DFT results

SiTe15Zn16 in I-43m, cubic, (110)-oriented surface by r2SCAN meta-GGA (remark: on the Zn4SiTe3 side of (110), next to Si) → CH4 dissociation barrier starting from the gas-phase molecule at the r2SCAN level 0.47 eV, dissociation barrier of adsorbed CH4 (r2SCAN) 0.61 eV, r²SCAN transition state energy for dissociative chemisorption of CH4 0.47 eV
Cu2S5SiZr in C2, monoclinic by r2SCAN meta-GGA → enthalpy of formation -0.86 eV/atom
FNdO6Ta2 in Imma, orthorhombic by r2SCAN+rVV10 → enthalpy of formation -3.42 eV/atom
ordered Li2MgGe0.5Si1.5Te2S4 in P1, triclinic by derived from HSE06, and from the study of doping limits (r2SCAN, against HSE06's band edges) → energy difference between the n-type and p-type doping limits 0.54 eV